[r²SCAN+rVV10 with HSE06 band edges] cubic aluminum phosphide (110) on a tetragonal copper indium sulfide (110) substrate, lattice match 2 (remark: this method missed its lab check): VBM of the film relative to the substrate = -0.49 eV, CBM of the film relative to the substrate = 0.58 eV
[r²SCAN+rVV10 with HSE06 band edges] tetragonal copper tungsten sulfide (001) on a cubic terbium nitride (100) substrate (remark: 4f levels left out): VBM of the film relative to the substrate = -1.63 eV, CBM of the film relative to the substrate = -0.06 eV
[r²SCAN+rVV10 with HSE06 band edges] P-4m2 InGaAs2(112) [zincblende (110)] on P-4m2 InGaP2(112) [zincblende (110)], fit 2 (remark: not checked against measurements): VBM of the film relative to the substrate = 0.51 eV, CBM of the film relative to the substrate = -0.71 eV
[r²SCAN+rVV10 with HSE06 band edges] orthorhombic rhodium(III) oxide (001) on a cubic zirconia (110) substrate: VBM of the film relative to the substrate = 0.58 eV, CBM of the film relative to the substrate = -1.85 eV
[r²SCAN+rVV10 with HSE06 band edges] orthorhombic magnesium heptaboride (010) on an orthorhombic barium hydride (100) substrate: VBM of the film relative to the substrate = 1.52 eV
[r²SCAN+rVV10 with HSE06 band edges] Pnnm InS(010) on F-43m CdTe(110): VBM of the film relative to the substrate = -0.37 eV, CBM of the film relative to the substrate = 0.22 eV
[r²SCAN+rVV10 with dielectric-dependent hybrid r²SCAN band edges] cubic cadmium telluride (110) on a tetragonal InGaSb₂ (100) [zincblende (110)] substrate, lattice match 3 (remark: this method missed its lab check): VBM of the film relative to the substrate = -1.01 eV, CBM of the film relative to the substrate = 0.55 eV
[r²SCAN+rVV10 with HSE06 band edges] trigonal erbium oxyselenide (0001) on a cubic CsHgF₃ (100) substrate (remark: 4f levels left out): VBM of the film relative to the substrate = 2.18 eV, CBM of the film relative to the substrate = 2.83 eV
[r²SCAN+rVV10 with HSE06 band edges] cubic cadmium selenide (100) on a tetragonal copper indium telluride (001) substrate, lattice match 2 (remark: not checked against measurements): VBM of the film relative to the substrate = -1.09 eV, CBM of the film relative to the substrate = -0.53 eV
[r²SCAN+rVV10 with HSE06 band edges] tetragonal thallium monoselenide (100) on a hexagonal lanthanum bromide (10-10) substrate: VBM of the film relative to the substrate = 1.91 eV, CBM of the film relative to the substrate = -1.97 eV
[r²SCAN+rVV10 with HSE06 band edges] F-43m NbRuSb(100) on P4mm BaTiO3(100): VBM of the film relative to the substrate = 2.71 eV, CBM of the film relative to the substrate = 0.42 eV
[r²SCAN+rVV10 with HSE06 band edges] monoclinic lanthanum disilicate (011) on a cubic lead titanate (110) substrate: VBM of the film relative to the substrate = -0.99 eV, CBM of the film relative to the substrate = 3.25 eV
[r²SCAN+rVV10 with HSE06 band edges] rhombohedral zirconium dichloride (0001) on a cubic gallium arsenide (100) substrate: VBM of the film relative to the substrate = 0.35 eV, CBM of the film relative to the substrate = 0.41 eV
[r²SCAN+rVV10 with dielectric-dependent hybrid r²SCAN band edges] tetragonal copper indium diselenide (103) on a tetragonal copper indium sulfide (103) substrate, lattice match 3 (remark: not checked against measurements): VBM of the film relative to the substrate = 0.12 eV, CBM of the film relative to the substrate = -0.26 eV; vs experiment: the interface of CuInS2 with CuInSe2: valence band offset = 0.87 eV (in size, core-level XPS)
[r²SCAN+rVV10 with HSE06 band edges] R-3m NaScO2(10-14) on F-43m CdTe(110): VBM of the film relative to the substrate = -1.56 eV, CBM of the film relative to the substrate = 2.93 eV
[r²SCAN+rVV10 with HSE06 band edges] orthorhombic barium indate (100) on a tetragonal InGaSb₂ (112) [zincblende (110)] substrate: VBM of the film relative to the substrate = -1.89 eV, CBM of the film relative to the substrate = 0.17 eV
[HSE06] I-42d AgAlTe2(110) on I-42d AgInSe2(110) (remark: not checked against measurements): VBM of the film relative to the substrate = 0.42 eV, CBM of the film relative to the substrate = 1.49 eV
[r²SCAN+rVV10 with HSE06 band edges] tetragonal copper aluminum ditelluride (001) on a tetragonal InGaAs₂ (001) [zincblende (100)] substrate, lattice match 4 (remark: not checked against measurements): VBM of the film relative to the substrate = 0.13 eV, CBM of the film relative to the substrate = 1.68 eV
[r²SCAN+rVV10 with HSE06 band edges] tetragonal Ba₄Sb₂O (001) on a tetragonal Zr₃GeO₈ (001) substrate: VBM of the film relative to the substrate = 4.88 eV, CBM of the film relative to the substrate = 0.12 eV
[r²SCAN+rVV10 with HSE06 band edges] tetragonal AlInAs₂ (100) [zincblende (110)] on a hexagonal SrCuAs (10-12) substrate: VBM of the film relative to the substrate = -0.80 eV, CBM of the film relative to the substrate = 0.07 eV
[r²SCAN+rVV10 with HSE06 band edges] orthorhombic germanium monosulfide (001) on a monoclinic indium niobate (010) substrate: VBM of the film relative to the substrate = 2.96 eV, CBM of the film relative to the substrate = -0.22 eV
[r²SCAN+rVV10 with HSE06 band edges] R-3m CdCN2(11-20) on Pmc21 AlInN2(100) [wurtzite (11-20)]: VBM of the film relative to the substrate = -0.79 eV, CBM of the film relative to the substrate = 0.29 eV
[r²SCAN+rVV10 with HSE06 band edges] tetragonal Sr₄P₂O (110) on a hexagonal cadmium sulfide (10-10) substrate: VBM of the film relative to the substrate = 1.85 eV, CBM of the film relative to the substrate = 1.56 eV
[r²SCAN+rVV10 with HSE06 band edges] cubic strontium chloride (110) on an indium monoselenide (0001) (P6₃/mmc) substrate: VBM of the film relative to the substrate = -1.63 eV, CBM of the film relative to the substrate = 3.89 eV